- pyrochlore Mn2In2O7, couplings: orders-hse06, transition: Curie, tesla: 5, scale: 0.4: HSE06 fit to orders, Monte Carlo (remark: with the couplings times 0.4) Curie temperature by the fit to orders in HSE06 48 K; vs expt.: Curie temperature = 120 K (pyrochlore)
- double perovskite Tb2NiMnO6, transition: Curie: HSE06 fit to orders, Monte Carlo Curie temperature by the fit to orders in HSE06 115 K